Relaxed structures from a DFT study of Hf(CpH)Cp adsorbed on Hf/N-terminated HfN(100)

They can include metastable forms and reference structures, such as a clean host or a free molecule. Learned potentials proposed many of the starting structures, and made any amorphous part.

A slab (C10H11Hf61N60), relaxed in rev-vdW-DF2 with the first 60 atoms held:
142
Lattice="13.205 0 0 -6.2141 11.6514 0 0 0 25" pbc="T T F"
N 0.01 0 6
Hf 8.166 0.388 6
N 3.117 0.777 6
Hf 11.273 1.165 6
N 6.224 1.554 6
Hf 1.175 1.942 6
N 9.331 2.33 6
Hf 4.282 2.719 6
N -0.767 3.107 6
Hf 7.389 3.495 6
N 2.34 3.884 6
Hf 10.496 4.272 6
N 5.447 4.661 6
Hf 0.398 5.049 6
N 8.554 5.437 6
Hf 3.505 5.826 6
N -1.544 6.214 6
Hf 6.613 6.603 6
N 1.563 6.991 6
Hf -3.485 7.379 6
N 4.671 7.768 6
Hf -0.378 8.156 6
N 7.778 8.544 6
Hf 2.729 8.933 6
N -2.32 9.321 6
Hf 5.836 9.71 6
N 0.787 10.098 6
Hf -4.262 10.486 6
N 3.894 10.875 6
Hf -1.155 11.263 6
Hf 0.01 0 8.265
N 8.166 0.388 8.265
Hf 3.117 0.777 8.265
N 11.273 1.165 8.265
Hf 6.224 1.554 8.265
N 1.175 1.942 8.265
Hf 9.331 2.33 8.265
N 4.282 2.719 8.265
Hf -0.767 3.107 8.265
N 7.389 3.495 8.265
Hf 2.34 3.884 8.265
N 10.496 4.272 8.265
Hf 5.447 4.661 8.265
N 0.398 5.049 8.265
Hf 8.554 5.437 8.265
N 3.505 5.826 8.265
Hf -1.544 6.214 8.265
N 6.613 6.603 8.265
Hf 1.563 6.991 8.265
N -3.485 7.379 8.265
Hf 4.671 7.768 8.265
N -0.378 8.156 8.265
Hf 7.778 8.544 8.265
N 2.729 8.933 8.265
Hf -2.32 9.321 8.265
N 5.836 9.71 8.265
Hf 0.787 10.098 8.265
N -4.262 10.486 8.265
Hf 3.894 10.875 8.265
N -1.155 11.263 8.265
Hf 8.169 0.389 10.526
Hf 11.282 1.16 10.534
Hf 1.18 1.916 10.523
Hf 4.27 2.699 10.52
Hf 7.392 3.493 10.523
Hf 10.496 4.27 10.525
Hf 0.398 5.051 10.527
Hf 3.501 5.826 10.524
Hf 6.624 6.621 10.533
Hf -3.487 7.401 10.532
Hf -0.384 8.16 10.535
N 7.784 8.556 10.546
Hf 2.726 8.931 10.526
Hf 5.854 9.718 10.529
Hf -1.178 11.256 10.526
N 3.112 0.771 10.572
N 6.219 1.549 10.562
N 9.334 2.329 10.56
N -0.76 3.103 10.569
N 2.338 3.875 10.567
N 5.446 4.659 10.576
N 8.556 5.442 10.561
N -1.549 6.218 10.569
N 1.562 6.991 10.562
N 4.674 7.771 10.562
N -2.322 9.323 10.597
N 0.781 10.103 10.57
Hf -4.263 10.489 10.644
N 3.899 10.871 10.57
N -6.202 11.648 10.596
Hf 6.245 1.552 12.701
Hf 9.33 2.33 12.714
Hf -0.775 3.124 12.715
Hf 2.332 3.889 12.709
Hf 5.449 4.659 12.713
Hf 8.565 5.423 12.702
Hf -1.539 6.2 12.717
Hf 1.562 6.988 12.716
Hf 4.653 7.769 12.702
Hf 0.803 10.101 12.718
Hf 3.879 10.871 12.719
Hf 13.156 0.044 12.834
N 1.161 1.962 12.782
N 4.289 2.738 12.799
N 7.387 3.497 12.848
N 3.508 5.82 12.848
N 6.601 6.583 12.822
N -3.477 7.356 12.824
Hf 7.766 8.524 12.771
Hf -2.261 9.29 12.819
N 5.808 9.706 12.818
N -1.122 11.264 12.806
N 8.165 0.39 12.86
Hf 3.135 0.787 12.858
N 11.259 1.174 12.868
N 10.492 4.272 12.861
N 0.401 5.045 12.863
N -0.366 8.149 12.87
N 2.731 8.928 12.862
N -4.264 10.482 12.948
H 7.211 7.568 14.723
H 4.308 1.374 14.872
H 1.693 2.366 15.107
C 3.37 0.911 15.233
Hf -4.298 10.562 15.179
C 7.698 8.388 15.279
H -3.482 7.48 15.697
C 2.356 1.892 15.848
H 5.894 9.635 15.83
C -4.266 8.172 15.991
C 6.907 9.316 16.06
C -2.528 11.582 16.336
H 2.843 2.698 16.451
H -1.551 11.137 16.509
C 1.625 0.894 16.736
C -4.323 8.917 17.179
C 7.639 9.615 17.223
C 2.644 0.067 17.276
H 0.728 1.161 17.297
H -3.534 8.969 17.925
H 7.322 10.297 18.008
H -3.625 11.184 18.221

A slab (C10H11Hf61N60), relaxed in rev-vdW-DF2 with the first 60 atoms held:
142
Lattice="13.205 0 0 -6.2141 11.6514 0 0 0 25" pbc="T T F"
N 0.01 0 6
Hf 8.166 0.388 6
N 3.117 0.777 6
Hf 11.273 1.165 6
N 6.224 1.554 6
Hf 1.175 1.942 6
N 9.331 2.33 6
Hf 4.282 2.719 6
N -0.767 3.107 6
Hf 7.389 3.495 6
N 2.34 3.884 6
Hf 10.496 4.272 6
N 5.447 4.661 6
Hf 0.398 5.049 6
N 8.554 5.437 6
Hf 3.505 5.826 6
N -1.544 6.214 6
Hf 6.613 6.603 6
N 1.563 6.991 6
Hf -3.485 7.379 6
N 4.671 7.768 6
Hf -0.378 8.156 6
N 7.778 8.544 6
Hf 2.729 8.933 6
N -2.32 9.321 6
Hf 5.836 9.71 6
N 0.787 10.098 6
Hf -4.262 10.486 6
N 3.894 10.875 6
Hf -1.155 11.263 6
Hf 0.01 0 8.265
N 8.166 0.388 8.265
Hf 3.117 0.777 8.265
N 11.273 1.165 8.265
Hf 6.224 1.554 8.265
N 1.175 1.942 8.265
Hf 9.331 2.33 8.265
N 4.282 2.719 8.265
Hf -0.767 3.107 8.265
N 7.389 3.495 8.265
Hf 2.34 3.884 8.265
N 10.496 4.272 8.265
Hf 5.447 4.661 8.265
N 0.398 5.049 8.265
Hf 8.554 5.437 8.265
N 3.505 5.826 8.265
Hf -1.544 6.214 8.265
N 6.613 6.603 8.265
Hf 1.563 6.991 8.265
N -3.485 7.379 8.265
Hf 4.671 7.768 8.265
N -0.378 8.156 8.265
Hf 7.778 8.544 8.265
N 2.729 8.933 8.265
Hf -2.32 9.321 8.265
N 5.836 9.71 8.265
Hf 0.787 10.098 8.265
N -4.262 10.486 8.265
Hf 3.894 10.875 8.265
N -1.155 11.263 8.265
Hf 8.163 0.391 10.521
Hf 11.29 1.158 10.535
Hf 1.184 1.925 10.539
Hf 4.272 2.708 10.54
Hf 7.384 3.5 10.524
Hf 10.492 4.273 10.523
Hf 0.402 5.051 10.523
Hf 3.508 5.824 10.523
Hf 6.618 6.611 10.533
Hf -3.49 7.396 10.527
Hf -0.399 8.162 10.532
Hf 2.729 8.927 10.522
Hf 5.857 9.713 10.527
Hf -1.182 11.256 10.509
N 3.114 0.772 10.614
N 6.216 1.546 10.562
N 9.335 2.329 10.566
N -0.764 3.108 10.563
N 2.34 3.88 10.573
N 5.444 4.659 10.568
N 8.555 5.442 10.566
N -1.547 6.215 10.566
N 1.558 6.993 10.568
N 4.676 7.771 10.566
N 7.786 8.551 10.606
N -2.327 9.322 10.589
N 0.777 10.099 10.56
Hf -4.263 10.487 10.647
N 3.897 10.873 10.555
N -6.196 11.648 10.556
Hf 6.249 1.564 12.703
Hf 9.327 2.327 12.714
Hf -0.768 3.125 12.705
Hf 2.335 3.902 12.722
Hf 5.449 4.66 12.717
Hf 8.555 5.416 12.719
Hf -1.545 6.203 12.71
Hf 1.564 6.995 12.716
Hf 4.653 7.761 12.713
Hf 0.803 10.1 12.695
Hf 3.871 10.866 12.695
N -1.127 11.263 12.711
Hf 13.175 0.029 12.775
N 11.245 1.179 12.827
N 1.167 1.984 12.829
N -3.475 7.337 12.804
N -0.371 8.149 12.841
Hf 7.759 8.489 12.836
N 5.804 9.699 12.795
N 8.161 0.388 12.853
Hf 3.138 0.814 12.878
N 4.289 2.727 12.866
N 7.388 3.495 12.86
N 10.495 4.271 12.855
N 0.398 5.052 12.856
N 3.504 5.826 12.855
N 6.606 6.593 12.867
N 2.727 8.93 12.858
Hf -2.32 9.295 12.866
N -4.274 10.495 12.889
H 12.075 0.43 14.736
H 4.66 0.499 14.836
H -1.069 9.682 14.88
Hf -4.329 10.511 15.08
C -2.08 10.029 15.189
H 5.82 9.457 15.432
C -2.288 11.541 15.389
C 6.597 11.562 15.369
C 6.446 10.228 15.869
H 0.764 1.664 16.175
C 0.49 0.614 16.258
C -2.481 9.458 16.494
H -2.581 8.388 16.682
C 3.983 0.146 16.906
C 7.237 10.109 17.029
H 3.328 0.967 17.244
H 5.008 0.405 17.264
C -5.368 11.379 17.291
C -2.634 10.44 17.435
H 7.36 9.209 17.627
H -4.743 11.622 18.143
H -2.91 10.251 18.474

A slab (C10H11Hf61N60), relaxed in rev-vdW-DF2 with the first 60 atoms held:
142
Lattice="13.205 0 0 -6.2141 11.6514 0 0 0 25" pbc="T T F"
N 0.01 0 6
Hf 8.166 0.388 6
N 3.117 0.777 6
Hf 11.273 1.165 6
N 6.224 1.554 6
Hf 1.175 1.942 6
N 9.331 2.33 6
Hf 4.282 2.719 6
N -0.767 3.107 6
Hf 7.389 3.495 6
N 2.34 3.884 6
Hf 10.496 4.272 6
N 5.447 4.661 6
Hf 0.398 5.049 6
N 8.554 5.437 6
Hf 3.505 5.826 6
N -1.544 6.214 6
Hf 6.613 6.603 6
N 1.563 6.991 6
Hf -3.485 7.379 6
N 4.671 7.768 6
Hf -0.378 8.156 6
N 7.778 8.544 6
Hf 2.729 8.933 6
N -2.32 9.321 6
Hf 5.836 9.71 6
N 0.787 10.098 6
Hf -4.262 10.486 6
N 3.894 10.875 6
Hf -1.155 11.263 6
Hf 0.01 0 8.265
N 8.166 0.388 8.265
Hf 3.117 0.777 8.265
N 11.273 1.165 8.265
Hf 6.224 1.554 8.265
N 1.175 1.942 8.265
Hf 9.331 2.33 8.265
N 4.282 2.719 8.265
Hf -0.767 3.107 8.265
N 7.389 3.495 8.265
Hf 2.34 3.884 8.265
N 10.496 4.272 8.265
Hf 5.447 4.661 8.265
N 0.398 5.049 8.265
Hf 8.554 5.437 8.265
N 3.505 5.826 8.265
Hf -1.544 6.214 8.265
N 6.613 6.603 8.265
Hf 1.563 6.991 8.265
N -3.485 7.379 8.265
Hf 4.671 7.768 8.265
N -0.378 8.156 8.265
Hf 7.778 8.544 8.265
N 2.729 8.933 8.265
Hf -2.32 9.321 8.265
N 5.836 9.71 8.265
Hf 0.787 10.098 8.265
N -4.262 10.486 8.265
Hf 3.894 10.875 8.265
N -1.155 11.263 8.265
Hf 8.173 0.384 10.534
Hf 11.28 1.143 10.529
Hf 1.166 1.926 10.518
Hf 4.285 2.716 10.523
Hf 7.39 3.491 10.525
Hf 10.497 4.275 10.525
Hf 0.397 5.049 10.525
Hf 3.517 5.843 10.536
Hf 6.611 6.619 10.532
Hf -3.491 7.384 10.534
Hf -0.382 8.155 10.526
Hf 2.744 8.938 10.53
Hf -4.285 10.481 10.532
Hf -1.152 11.263 10.526
N 3.113 0.772 10.566
N 6.225 1.552 10.561
N 9.339 2.327 10.568
N -0.768 3.099 10.567
N 2.339 3.881 10.576
N 5.45 4.663 10.56
N 8.55 5.439 10.567
N -1.544 6.214 10.562
N 1.566 6.993 10.559
N 4.678 7.78 10.556
N 7.775 8.546 10.588
N -2.326 9.326 10.569
Hf 5.835 9.706 10.627
N 0.791 10.093 10.569
N 3.897 10.873 10.592
N -6.21 11.642 10.575
Hf 3.135 0.773 12.706
Hf 6.226 1.551 12.715
Hf 9.327 2.344 12.714
Hf -0.774 3.123 12.707
Hf 2.345 3.888 12.715
Hf 5.458 4.643 12.704
Hf 8.561 5.42 12.716
Hf -1.543 6.214 12.716
Hf 1.545 6.992 12.704
Hf -2.303 9.324 12.717
Hf 0.771 10.094 12.719
N 11.265 1.192 12.81
N 1.19 1.961 12.795
N 4.28 2.717 12.849
N 0.401 5.045 12.85
N 3.495 5.805 12.837
N 6.623 6.575 12.816
Hf 4.651 7.73 12.778
Hf 7.845 8.507 12.809
N 2.705 8.931 12.827
N -4.235 10.49 12.819
Hf 3.826 10.906 12.815
Hf 0.018 0.018 12.854
N 8.153 0.395 12.871
N 7.387 3.493 12.86
N 10.501 4.27 12.861
N -3.47 7.369 12.873
N -0.377 8.151 12.863
N 5.833 9.694 12.88
N -1.157 11.265 12.861
H 4.048 6.867 14.798
H 0.664 0.923 14.877
Hf 5.872 9.741 15.094
C 0.034 0.08 15.247
C 4.617 7.643 15.338
H 11.25 1.158 15.569
H 6.639 6.665 15.575
C 5.91 7.386 15.934
C 12.035 0.534 15.996
H -4.498 10.491 16.019
H 2.92 8.953 16.057
C 3.945 8.615 16.179
C -5.551 10.74 16.185
C 6.008 8.164 17.105
C 12.092 0.111 17.292
C 4.802 8.894 17.268
C 7.21 11.121 17.595
H 6.876 8.21 17.757
H 11.33 0.328 18.043
H 0.881 0.224 18.089
H 4.584 9.579 18.083
H 7.146 10.279 18.302

A slab (C10H11Hf61N60), relaxed in rev-vdW-DF2 with the first 60 atoms held:
142
Lattice="13.205 0 0 -6.2141 11.6514 0 0 0 25" pbc="T T F"
N 0.01 0 6
Hf 8.166 0.388 6
N 3.117 0.777 6
Hf 11.273 1.165 6
N 6.224 1.554 6
Hf 1.175 1.942 6
N 9.331 2.33 6
Hf 4.282 2.719 6
N -0.767 3.107 6
Hf 7.389 3.495 6
N 2.34 3.884 6
Hf 10.496 4.272 6
N 5.447 4.661 6
Hf 0.398 5.049 6
N 8.554 5.437 6
Hf 3.505 5.826 6
N -1.544 6.214 6
Hf 6.613 6.603 6
N 1.563 6.991 6
Hf -3.485 7.379 6
N 4.671 7.768 6
Hf -0.378 8.156 6
N 7.778 8.544 6
Hf 2.729 8.933 6
N -2.32 9.321 6
Hf 5.836 9.71 6
N 0.787 10.098 6
Hf -4.262 10.486 6
N 3.894 10.875 6
Hf -1.155 11.263 6
Hf 0.01 0 8.265
N 8.166 0.388 8.265
Hf 3.117 0.777 8.265
N 11.273 1.165 8.265
Hf 6.224 1.554 8.265
N 1.175 1.942 8.265
Hf 9.331 2.33 8.265
N 4.282 2.719 8.265
Hf -0.767 3.107 8.265
N 7.389 3.495 8.265
Hf 2.34 3.884 8.265
N 10.496 4.272 8.265
Hf 5.447 4.661 8.265
N 0.398 5.049 8.265
Hf 8.554 5.437 8.265
N 3.505 5.826 8.265
Hf -1.544 6.214 8.265
N 6.613 6.603 8.265
Hf 1.563 6.991 8.265
N -3.485 7.379 8.265
Hf 4.671 7.768 8.265
N -0.378 8.156 8.265
Hf 7.778 8.544 8.265
N 2.729 8.933 8.265
Hf -2.32 9.321 8.265
N 5.836 9.71 8.265
Hf 0.787 10.098 8.265
N -4.262 10.486 8.265
Hf 3.894 10.875 8.265
N -1.155 11.263 8.265
Hf 8.181 0.385 10.534
Hf 11.276 1.149 10.535
Hf 1.16 1.927 10.531
Hf 4.283 2.721 10.52
Hf 7.391 3.491 10.527
Hf 10.495 4.272 10.528
Hf 0.396 5.045 10.523
Hf 3.518 5.838 10.532
Hf 6.61 6.623 10.542
Hf -3.502 7.382 10.533
Hf -0.382 8.152 10.52
Hf 2.754 8.938 10.508
Hf -4.292 10.477 10.507
Hf -1.154 11.266 10.521
N 3.108 0.769 10.557
N 6.229 1.552 10.558
N 9.335 2.327 10.571
N -0.771 3.102 10.569
N 2.34 3.882 10.567
N 5.452 4.665 10.569
N 8.549 5.438 10.571
N -1.55 6.214 10.558
N 1.57 6.996 10.555
N 4.68 7.777 10.609
N 7.769 8.545 10.618
N -2.331 9.323 10.556
Hf 5.837 9.709 10.598
N 0.795 10.094 10.553
N 3.904 10.871 10.614
N 6.992 11.644 10.613
Hf 3.149 0.783 12.692
Hf 6.224 1.545 12.711
Hf 9.327 2.339 12.719
Hf -0.773 3.128 12.717
Hf 2.339 3.883 12.712
Hf 5.453 4.639 12.717
Hf 8.556 5.423 12.72
Hf -1.547 6.217 12.711
Hf 1.525 6.979 12.692
N 2.683 8.93 12.705
Hf -2.292 9.322 12.693
Hf 0.758 10.093 12.691
N -4.219 10.492 12.688
N 11.267 1.185 12.829
N 1.182 1.949 12.845
N 6.622 6.558 12.815
Hf 0.013 0.047 12.89
N 8.155 0.384 12.868
N 4.282 2.719 12.851
N 7.388 3.494 12.861
N 10.495 4.269 12.864
N 0.395 5.044 12.856
N 3.495 5.814 12.856
N -3.478 7.381 12.866
Hf 4.651 7.724 12.86
N -0.378 8.15 12.858
Hf 7.816 8.53 12.885
N 5.837 9.712 12.86
Hf 3.858 10.893 12.854
N -1.16 11.265 12.859
H 1.481 0.051 14.695
H 3.135 7.722 14.785
H 2.604 10.334 14.95
H -4.05 9.33 14.956
Hf 5.833 9.608 15.109
C 3.846 8.423 15.246
C -5.504 11.095 15.205
C -5.079 9.602 15.251
C 3.532 9.895 15.346
C 4.497 8.055 16.501
C 7.736 9.185 16.608
C 4.033 10.31 16.65
C -5.669 11.572 16.659
H -0.269 0.653 16.783
H 4.816 7.049 16.764
H 7.821 8.161 16.974
H 1.463 0.391 17.084
H 3.952 11.317 17.057
C 4.53 9.183 17.337
C 7.261 10.252 17.338
H 4.959 9.207 18.335
H 6.923 10.179 18.372
